Cs2TaI6 (#225) was studied in r2SCAN+rVV10, where its effective valence band density of states (300 K) equals 2.6e+20 cm^-3, its E(VB) − E(VB−1) in the spin channel of the valence-band maximum equals 1.30 eV and its energy separation between the spin-up and spin-down valence-band maxima equals 1.26 eV. Within r²SCAN, CaNiGe (#109) is found to have a Ni 3d PDOS per atom integrated over occupied states of 9.0, a centre of gravity of the occupied Ni 3d states with respect to the Fermi energy of -1.77 eV, a Ge 4s PDOS per atom integrated over occupied states of 1.6, a centre of gravity of the occupied Ge 4s states with respect to the Fermi energy of -8.67 eV, a Ge 4p PDOS per atom integrated over occupied states of 3.6 and a centre of gravity of the occupied Ge 4p states with respect to the Fermi energy of -2.52 eV. Within r²SCAN, ordered SrNi2Sn0.5Ge1.5 (#115) is found to have an unscreened Drude plasma frequency ħω_p of 4.41 eV, a minimum unscreened plasma energy over polarizations of 3.03 eV, a lowest plasmon excitation energy of 14.30 eV, a LSPR quality factor −ε′/ε″ (λ = 633 nm) of 0.63, a total solar absorptance of an opaque surface of 39 % and a luminous transmittance T_lum for a 10 nm thin film of 43 %. HfZnGa (#187) was studied in r²SCAN, where its imaginary part of the interband dielectric function at 3 eV equals 15 and its imaginary part of the interband dielectric function at 5 eV equals 14. NbRuTe (R-3m) was studied in r2SCAN+rVV10, where its average Bader volume per Ru atom equals 21.2 Å^3, its average Bader volume per Nb atom equals 14.7 Å^3 and its average Bader volume per Te atom equals 32.7 Å^3. Within r2SCAN+rVV10, C6H10HgO2 (P21/c) is found to have an O 2p PDOS per atom integrated over occupied states of 4.7 and an occupied O 2p band center relative to the valence band maximum of -3.32 eV. Within r²SCAN, Ir5ZnAl4 (#123) is found to have a 5d-projected local density of states at the Fermi level per eV per iridium atom of 0.16, a 3d-projected local density of states at the Fermi level per eV per zinc atom of 0.013 and a 3p-projected local density of states at the Fermi level per eV per aluminum atom of 0.053. LiAgTe (#216) was studied in r²SCAN, where its distance to the convex hull equals 45 meV/atom, its cohesive energy equals 2.84 eV per atom, its D_calc equals 5.84 g/cm3 and its SOC-corrected formation energy equals -0.598 eV per atom. Within r²SCAN, Ba12Pt2Au5 (#12) is found to have a net spin magnetisation including spin-orbit coupling of 0.54 μB per formula unit. ordered KGa0.5Al0.5F3 (#148) was studied in r²SCAN, where its cell volume per atom equals 15.2 A^3/atom. ZnIn2CrCl6 (Cm) was studied in r2SCAN+U+rVV10, where its effective mass of holes in the b direction equals 19 mₑ and its effective mass of holes at 6° to the a-axis equals 30 mₑ. Within r²SCAN, V5Fe6Ga (#71) is found to have a magnetic moment per atom of 0.51 Bohr magnetons per atom. Nd4N2Se3 (#15) was studied in r²SCAN, where its stiffness coefficient c46 equals -10.1 GPa. Within r²SCAN, Ca2AgAl7 (#99) is found to have a G of 43.6 GPa, a Young's modulus of 107 GPa, a negative ratio of transverse to axial strain of 0.23, a D_calc of 3.04 g/cm3, a bulk modulus −V(∂P/∂V) of 66.1 GPa and a universal anisotropy index (5G_V/G_R + K_V/K_R − 6) of 0.24. C26H20MnN10O4S2 (#2) was studied in r2SCAN+rVV10 shifted to the HSE06 gap, where its RI (long-wavelength limit) equals 1.82, its clamped-ion dielectric permittivity ε(∞) equals 3.30, its refractive index at 589 nm equals 1.88, its long-wavelength Δn equals 0.522, its double refraction for 589 nm light equals 0.582 and its optical absorption edge at 1 μm⁻¹ (direct transitions only) equals 3.30 eV. ordered LaSb0.75As0.25 (#65) was studied in r2SCAN+rVV10, where its Re(ε) at 633 nm equals 8.2 and its imaginary dielectric function ε_2(633 nm) equals 8.6. MgZn2O3 (#44) was studied in r2SCAN shifted to the HSE06 gap, where its optical absorption edge at 1 μm⁻¹ (direct transitions only) equals 3.26 eV, its theoretical absorption edge offset above E_g equals 0.05 eV, its optical absorption edge at 10 μm⁻¹ (direct transitions only) equals 3.98 eV, its direct absorption coefficient at 589 nm equals 0.00 per μm and its theoretical maximum power conversion efficiency of a 0.5 μm thick solar cell from direct absorption equals 2.5 %. Within r²SCAN, TaV4Ru5 (#123) is found to have a g(E_F) of 0.91 per eV per atom. Sc6CoP2 (#189) was studied in r²SCAN, where its imaginary part of the interband dielectric function at 0.5 eV equals 42, its imaginary part of the interband dielectric function at 0.75 eV equals 33, its imaginary part of the interband dielectric function at 1 eV equals 23, its imaginary part of the interband dielectric function at 1.25 eV equals 23, its imaginary part of the interband dielectric function at 1.5 eV equals 21 and its imaginary part of the interband dielectric function at 2 eV equals 16. NbWMo6 (#123) was studied in r²SCAN (remark: metallic, and in good metals electrons carry most of the heat), where its Pugh's ratio B/G equals 2.15, its longitudinal wave velocity equals 6.22 km/s, its transverse acoustic velocity equals 3.33 km/s, its average sound velocity equals 3.72 km/s, its Debye temperature equals 440 K and its glass limit of κ_lat equals 1.1 W m-1 K-1. Within r²SCAN, HoNiAl4 (#63) (remark: metallic, and in good metals electrons carry most of the heat) is found to have a Pugh's ratio B/G of 1.54, a longitudinal wave velocity of 5.93 km/s, a transverse acoustic velocity of 3.50 km/s, an average sound velocity of 3.88 km/s, a Debye temperature of 450 K and a glass limit of κ_lat of 1.1 W m-1 K-1. Within r²SCAN, SrCu2Zn10 (#69) is found to have an imaginary part of the interband dielectric function at 3 eV of 11 and an imaginary part of the interband dielectric function at 5 eV of 4.1. Within HSE, Nb2TeS3 (Pm) is found to have a theoretical smallest valence-to-conduction band separation at the same k-point of 0.60 eV. La3Cu2Si3 (Cmcm) was studied in r²SCAN, where its cell volume per atom equals 22.6 A^3/atom. Within r²SCAN, Mn3Ni (#194) is found to have a 3d-projected local density of states at the Fermi level per eV per manganese atom of 0.35 and a 3d-projected local density of states at the Fermi level per eV per nickel atom of 0.25. Within r²SCAN, BiVS2 (#2) is found to have a 6s-projected local density of states at the Fermi level per eV per bismuth atom of 0.030, a 6p-projected local density of states at the Fermi level per eV per bismuth atom of 0.32, a 3d-projected local density of states at the Fermi level per eV per vanadium atom of 0.54 and a 3p-projected local density of states at the Fermi level per eV per sulfur atom of 0.081. Pd5AgAs (#123) was studied in r²SCAN, where its g(E_F) equals 0.38 per eV per atom. Within r²SCAN, Mg2Ni6BC (#225) is found to have a mean Bader charge on magnesium atoms of 1.60 e, a mean Bader charge on nickel atoms of -0.27 e, a mean Bader charge on boron atoms of -0.50 e and a mean Bader charge on carbon atoms of -1.10 e. MgPtAl3 (P21/m) was studied in r²SCAN, where its Re(ε) at 633 nm equals -11 and its imaginary dielectric function ε_2(633 nm) equals 22. Within r²SCAN, RuPt8 (#139) is found to have a first-neighbor distance r(Pt–Pt) of 2.73 angstrom and a Ru–Pt nearest-neighbor distance of 2.76 angstrom. Within r2SCAN+rVV10 shifted to the HSE06 gap, C17H14O2 (#9) is found to have a n (λ = 589 nm, E at 7° to c) of 1.63, a refractive index n along [010] at λ = 589 nm of 2.04 and an index of refraction at 589 nm approximately perpendicular to the bc-plane of 2.79. Ca2Au4ZnAl3 (#115) was studied in r²SCAN, where its E_form equals -0.65 eV per atom.